First-principles data

compound	space group	case	theory	remark	result
4H-NbSe2	-	Zn dopant on a Nb site (Zn_Nb) (site 2 of 3), 1 of 12 replaced	GFN1-xTB (tight binding)	doubtful: it relaxed to a cell whose proportions differ from the given one's by over 8%	density of states within about 0.4 eV of the Fermi level 1.037 states/eV per atom
CsBeBr3 (cesium beryllium bromide)	Cmc2_1, No. 36	(010) facet, t_film = 21.4 Å	DFT-r2SCAN	-	surface energy 0.09 J/m²
TlFeBr3 (thallium iron bromide)	Pnma, No. 62	(010) facet, t_film = 3.8 Å	PBEsol+SOC	-	net magnetic moment 0.80 μB per atom
PbSn5SiO8	Imm2, No. 44	pair in the far arrangement	DFT-HSE06	doubtful: the cells may differ in a second way, such as a distortion that only some of them made, so their differences needn't come from the stated change	interaction energy of the pair (negative for attraction) -0.078 eV
Al2In3AsSb4(100) surface	I-4m2, No. 119	t_film = 6.7 Å	WC	doubtful: it includes the strain energy of another functional's geometry	surface energy 0.56 J/m²
intermetallic LaAu2ZnAl	-	(100)-oriented film, around 8 angstroms thick, outermost aluminum swapped out for gallium	DFT-PBEsol	-	density of states within about 0.2 eV of the Fermi level 0.711 states/eV per atom
NbMoCr2C2	P4mm	(110) surface, 6.5 Å film	DFT-PBEsol	-	density of states within about 0.2 eV of the Fermi level 0.828 states/eV per atom
CrCo2Ge (chromium cobalt germanide)	Fm-3m, No. 225	(110) facet, t_film = 6.0 Å	DFT-PBEsol	-	calculated band gap 0.00 eV
intermetallic AuCu4Zn4	I4/mmm, No. 139	In dopant on a Zn site (In_Zn), 1 of 12 replaced	SevenNet-0 (machine-learned potential)	-	substitution energy 0.47 eV
TiTa2Se4	C2/m	-	PET-OMat-S (machine-learned potential)	-	bulk modulus 90 GPa
LiAuP2 (lithium gold phosphide)	C2/m, No. 12	(010) facet, t_film = 14.5 Å	DFT (LDA)	-	work function 4.98 eV
In2AlP3	C2	-	DFT-r2SCAN	-	lattice constant a 5.754 Å; lattice constant b 17.26 Å; lattice constant c 5.761 Å
intermetallic NbNi2(10-10) surface	P6_3/mmc, No. 194	t_film = 4.1 Å	BEEF-vdW	doubtful: it includes the strain energy of another functional's geometry	surface energy 2.30 J/m²
ZrTi3C2	P-3m1	neutral Zr-on-Ti antisite, 36-atom cell	rev-vdW-DF2	-	density of states within about 0.4 eV of the Fermi level 0.877 states/eV per atom
FrLuS2 (francium lutetium sulfide)	P6_3/mmc, No. 194	-	DFT-r2SCAN	-	volume 28.6 Å³ per atom
RbNaS	P4/nmm	(100) surface, 7.0 Å film	TASK	-	ionization potential 3.53 eV
intermetallic RuAl5	I4/mcm, No. 140	neutral Al self-interstitial (Al_i), supercell of 24 atoms	vdW-DF3-opt1	-	density of states within about 0.4 eV of the Fermi level 0.405 states/eV per atom
intermetallic NbPd5Ag2	Fmmm, No. 69	-	DFT-PBEsol	-	volume 15.3 Å³ per atom
Ca2PbBr6 (calcium lead bromide)	P-31m, No. 162	-	DFT-PBEsol	without LO-TO splitting	highest zone-center phonon frequency 203 cm⁻¹
In3Au6BiSb2	Cm	-	SevenNet-l3i5 (machine-learned potential)	-	formation energy -0.11 eV per atom
delta-AuSn	P63/mmc	-	DFT (LDA)	-	density of states within about 0.4 eV of the Fermi level 0.330 states/eV per atom
BiInTe3 (bismuth indium telluride)	P2_1/m, No. 11	-	HISS	-	calculated smallest direct gap 1.050 eV
intermetallic NbW4Mo(010) surface	Amm2, No. 38	t_film = 7.9 Å	DFT-HSE06	-	work function 3.97 eV
Ti2O3 (titanium oxide)	-	(11-20)-oriented film, around 8 Å in thickness	DFT-r2SCAN	doubtful: the gap is so narrow that the bands may be crossed or inverted	calculated smallest direct gap 0.147 eV
4H-SiC	-	Ag dopant on a Si site (Ag_Si) (site 1 of 2), 1 of 16 replaced	TPSS	-	calculated gap between filled and empty levels 0.000 eV
CaRhAsF	P4/nmm	neutral As vacancy, 32-atom cell, from the pure elements	DFT-PBEsol	-	formation energy 1.72 eV
Lu4Sc2IrO12 (lutetium scandium iridium oxide)	P1, No. 1	-	MACE-MPA-0+D3(BJ) (machine-learned potential)	-	transverse speed of sound in a polycrystal 2.810 km/s; elastic Debye temperature 406.7 K
Ni3CoGeSi3	R3, No. 146	Al dopant on a Ge site (Al_Ge), 1 of 4 replaced	r²SCAN+rVV10	-	substitution energy -1.68 eV
intermetallic SrMgAu5(100) surface	I-4m2, No. 119	t_film = 7.1 Å	mBEEF	-	work function 4.53 eV
CsScS2 (cesium scandium sulfide)	R3m, No. 160	(11-20) facet, t_film = 5.7 Å	DFT-HSE06	-	surface energy 0.47 J/m²
alpha-GaBr2(001) surface	Pnna, No. 52	t_film = 5.0 Å	WC	-	ionization potential 6.37 eV
MgScCo4B4 (magnesium scandium cobalt boride)	P4/mmm, No. 123	neutral B-on-Co antisite (B_Co), supercell of 40 atoms	r²SCAN+rVV10	-	density of states within about 0.4 eV of the Fermi level 0.433 states/eV per atom